We ran r²SCAN with a full core hole on an O atom (neighbours Zn at 1.88 Å (which has 3 O), Zn at 1.95 Å (4 O), In at 2.10 Å (5 O)) in In-Zn-O in the amorphous phase (In:Zn at. ratio 1:3) (undefected host, quenched structure no. 6, broadening width 1 eV, energies corrected to reproduce the experimental peak in ZnO) (remark: not checked against measurements; a learned potential made the glass) and found that its O K-edge absorption cross section at the 1st of 4 peaks is 0.77 Mb, its O K-edge XAS peak cross-section (peak 2 of 4) is 0.82 Mb, its oxygen K-edge X-ray absorption cross section at peak 3 of 4 is 0.88 Mb and its photoabsorption cross-section σ at O K-edge peak 4 of 4 is 0.48 Mb.

We ran binary-encounter-Bethe (BEB) theory on G0W0 levels//ωB97X-D3(BJ) on gaseous CBrI3 (name: bromotriiodomethane) (remark: not checked against measurements) and found that its k$_{ion}$ (Maxwellian electrons, k$_{BT}$ = 2 eV) is 1.2e-15 m³/s, its k$_{ion}$ (Maxwellian electrons, k$_{BT}$ = 3 eV) is 8.7e-15 m³/s, its k$_{ion}$ (Maxwellian electrons, k$_{BT}$ = 5 eV) is 4.8e-14 m³/s and its k$_{ion}$ (Maxwellian electrons, k$_{BT}$ = 10 eV) is 2e-13 m³/s.

We ran r²SCAN+rVV10 on cation-codoped polar orthorhombic HfO$_{2}$ containing Ca (6.25% of cation sites) and W (6.25% of cation sites) (zero stress, single Hf$_{28}$Ca$_{2}$W$_{2}$O$_{64}$ SQS cell, homogeneous polarization switching with polar and spacer layers interchanged) (remark: not checked against measurements; another path to the same state is lower) and found that its transition-state energy for polarization switching, relative to the initial polar state is 64.4 meV per formula unit.

We ran r²SCAN+rVV10 on the band of the rock of CH3 bonded to Si (mixed with the bend of OH bonded to two Al; 4 modes per cell) at the reacting site before the step O-H* + O-SiMe2(NMe2)* → (O)2SiMe2* + HNMe2 (earlier: SiMe2(NMe2)2 binds at O-H and loses NMe2 as HNMe2) on surface-hydroxylated α-Al$_{2}$O$_{3}$(0001) with bridge-bonded OH at an areal density of 15.3 nm⁻² (1.4 nm² surface cell) (remark: such values missed their lab check in r2SCAN+rVV10) and found that its harmonic band position averaged over modes with intensities as weights is 805 cm-1 and its vibrational wavenumber in the harmonic approximation with hydrogen exchanged for deuterium is 689 cm-1.

When Ti interstitial in a-Ta$_{50}$C$_{25}$N$_{25}$ (initial guess: largest voids, structure relaxed, mean across sites) is calculated with PBEsol on r²SCAN geometries (remark: the same calculation in r2SCAN missed its lab check; a learned potential made the glass; a lower path may be missing; the glass settled further at some sites; an estimate, as the glass settled further at some sites; single hops understate the barrier to diffusion), the insertion energy at the transition state of the easiest hop, with respect to bulk Ti is 0.55 eV.

We ran r²SCAN+rVV10 on a free-standing (011) film of 8 cation layers cut from polar orthorhombic (Pca21) Hf0.5Zr0.5O2 (polar axis c, Hf and Zr in alternate planes, bare) (remark: not checked against measurements; it may have no barrier to the lower form; only metastable) and found that its bulk-normalized polar displacement at the slab center (component along the bulk polarization) is 49 %, its magnitude of the in-plane relative cation–anion displacement in the middle of the slab is 0.149 angstrom and its surface-normal component of the polar displacement at mid-thickness (cations vs. anions, toward the positive face) is 0.053 angstrom.

When V$_{O}$-Zr$_{Sc}$ in cubic Sc$_{2}$O$_{3}$ (Ia-3, #206) (charge state -1, at the Sc site coordinated by 6 O at 2.08–2.16 Å) is calculated with r²SCAN (remark: such values missed their lab check, which had only other elements), the Sc 2p binding energy shift relative to defect-free bulk in the initial-state approximation (single atom 2.6 Å from the defect centre) is -0.59 eV, the Sc 2p binding energy shift relative to defect-free bulk in the initial-state approximation (single atom 2.7 Å from the defect centre) is -0.91 eV, the Sc 2p binding energy shift relative to defect-free bulk in the initial-state approximation (single atom 2.8 Å from the defect centre) is -0.57 eV, the Sc 2p binding energy shift relative to defect-free bulk in the initial-state approximation (single atom 3.5 Å from the defect centre) is -0.42 eV, the scandium 2p initial-state core-level shift (CLS) in binding energy with respect to the pristine crystal, for the one atom with the lower value among 2 inequivalent types 3.6 Å from the center of the defect is -0.61 eV and the initial-state Sc 2p core-level shift (CLS, binding-energy scale) from pristine bulk for one atom in the shell 3.6 Å from the defect center, higher in value of the shell's 2 site classes is -0.14 eV.

When La on Hf's site next to Ta on Hf's site in HfO2 (Pca21) (charge -1, spin 1/2, about C1 symmetry, nucleus: Ta with 7 O at 1.94 to 2.26 Å, part of the defect and with the most spin) is calculated with PBEsol on HSE06 geometries (remark: transition-metal guests' couplings missed their lab check; much of the isotropic part may be the PAW potential's error; the PAW potential made test molecules' isotropic parts too large; the electron may be partly the host's own; the orbital term is left out, and may be large; the isotropic part lacks core polarization), the Fermi contact term of the ¹⁸¹Ta hyperfine coupling is -250 MHz.

When randomly placed Si atoms on Ca sites in CaSi2 (R-3m) (6.1 per 100 lattice sites, or 18% of the Ca sites, atoms at rest, averaged over directions) is calculated with LDA + Kubo-Greenwood on PBEsol geometries (remark: the true value may be far higher, owing to localization; many defects may have changed form on relaxing; not fully relaxed), the ρ$_{0}$ is 246 uOhm cm and the ρ$_{res}$/c (c = defect concentration) is 41 μΩ cm per % of sites.

We ran r²SCAN on selenium-doped GaSb (F-43m) with a dopant concentration of 2.7×10²⁰ atoms/cm³ (1.56% of the antimony replaced) (neutral dopant repeated periodically, cell clamped at the dopant-free r2SCAN+rVV10 lattice, SO coupling ignored) (remark: not checked against measurements; the sampled k-points may miss some valleys) and found that its Fermi level position above the CBM (pristine host, same electron density, compensating jellium) is 0.422 eV.

We ran harmonic transition-state theory on RPBE//rev-vdW-DF2 on the loss of one H atom from adsorbed HCHO to the Rh(111) surface, leaving HCO* and H*, at a fluorine precoverage of 11.9 atoms per nm² (supercell area of 1.01 nm²) (remark: the barrier may be too high, as the path starts above the reactants' lowest state; any barrier to entering the layer is left out; only an estimate, as no saddle converged) and found that its log10 of the reactive sticking coefficient at 300 °C, neglecting site blocking by the layer is -14.1.

We ran ωB97M-V/C-PCM//B3LYP-D4 on Si–O bond cleavage in Si(OH)$_{3}$-OH via acid hydrolysis with H$_{3}$O⁺ in water (6 extra explicit H2O, [etchant] = 1 M, associative pathway) (remark: this method missed its lab check; in ωB97M-V/SMD it lies below a neighboring minimum, so is no barrier from that side; probably too high, as the hydronium must stay beside the bond) and found that its Gibbs energy of activation for TS1 measured from the separated reactants (Si-O formation and H transfer, 25 °C) is 60.2 kJ/mol and its Gibbs energy ΔG of transition state 2 (transfer of hydrogen) relative to the infinitely separated reactants at 25 °C is 60.4 kJ/mol.

We ran PBE0-D3(BJ) on r²SCAN+rVV10 geometries on the reaction Hf-O + H2 → Hf-H + H-O of one molecule with one Hf-O bond in HfAl$_{2}$O$_{5}$ with an amorphous structure (one 2.07 Å bond taken as a low-product site, its attacked Hf bound to 7 O and its leaving O bound to 2 Al and 1 Hf at 103° and 104° to the bond) (remark: a learned potential made the glass) and found that its calculated E$_{g}$ (Γ point, unreacted cell without the molecule) is 6.57 eV and its calculated Γ-point band gap of the supercell in the pre-reaction complex is 6.67 eV.

When the antimony-doped silicon cluster model SiF$_{3}$–SbH$_{2}$ undergoing Si–Sb bond cleavage by OH⁻ (aq) (3 extra explicit H2O, [etchant] = 1 M, associative pathway) is calculated with PBE0-D3(BJ)/SMD//B3LYP-D4 (remark: this method missed its lab check; no saddle was found, so a constrained structure stands in for it), the Gibbs energy of activation for TS1 measured from the separated reactants (Si-O formation and H transfer, 25 °C) is 36.3 kJ/mol.

We ran LAK on r²SCAN geometries on an O atom (bonded to 2 Ga and 1 Zn; 1.66 Å from the defect) at an O vacancy with two H 3.4 and 5.8 Å away (charge +2; as one H on metal and a hydroxyl; the missing O was bonded to 2 Ga and 1 Zn; the metals nearest to the vacant site are Ga at 1.7 Å, Ga at 2.0 Å, Zn at 2.2 Å, Ga at 3.3 Å and Zn at 3.4 Å) in Ga-Zn-O in the amorphous phase (Ga:Zn at. ratio 2:1) (remark: such values missed their lab check; a learned potential made the glass; includes a lasting rearrangement of the glass) and found that its electric quadrupole coupling constant C_Q of the O-17 nucleus is 5.48 MHz.

We ran PBEsol on rescaled r²SCAN geometries on a free-standing 0.49 nm thick (111) film of Nb3Al (Pm-3n) (7 atomic layers, both faces Al-terminated, 300 K, current along [1-21]) (remark: not checked against measurements; very sensitive to the Fermi level) and found that its G$_{ball}$/W is 2.77 G₀/nm, its ballistic Landauer conductance per cross-sectional area G/A is 0.444 ×10¹⁵ S/m², its ballistic G/A as a fraction of the bulk value is 0.443 and its bulk-normalized conductivity (CRTA, same τ as bulk) is 0.388.